an O vacancy plus F close to the interface between SiO2 and a polar face of Al0.25Ga0.75N (1.0 Å into amorphous SiO2 from interface 1 (metal-polar Al0.25Ga0.75N(0001)/SiO2)) was studied in DFT-r2SCAN (remark: one site in one model; a metastable level in HSE06; the same calculation in HSE06 missed its lab check), where its (0/-1) charge transition level above the VBM of Al0.25Ga0.75N equals 2.75 eV.
Within HISS, an N vacancy plus H close to the interface between Si3N4 and a polar face of Al0.25Ga0.75N (1.4 Å into amorphous Si3N4 from interface 2 (N face, (000-1), of Al0.25Ga0.75N)) (remark: one site in one model; a metastable level in HSE06; the same calculation in HSE06 missed its lab check) is found to have a (+1/0) charge transition level above the VBM of Al0.25Ga0.75N of 0.96 eV.
a V_N–O complex near the Al2O3/Al0.25Ga0.75N(0001) interface (1.5 Å inside Al0.25Ga0.75N from interface 1, Al2O3/Al0.25Ga0.75N on the (0001) Ga face) was studied in DFT-HSE06 (remark: one site in one model; one charge is only metastable; this method missed its lab check), where its (+1/0) charge transition level above the VBM of Al0.25Ga0.75N equals 4.12 eV and its (+1/-1) charge transition level above the VBM of Al0.25Ga0.75N equals 3.83 eV.